| Formula | Symmetry | System | Functional | a-axis lattice constant [Å] | Unit-cell parameter b [Å] | c [Å] | Mean dopant–neighbour distance over the 4 closest atoms [Å] | Change in cell volume per atom [%] |
|---|---|---|---|---|---|---|---|---|
| In3Ga2P2Sb3 | C2 | Cd substituting for In (site 1 of 2), 1 in 9 | r²SCAN | 13.69 | 6.108 | 9.614 | 2.689 | -0.223 |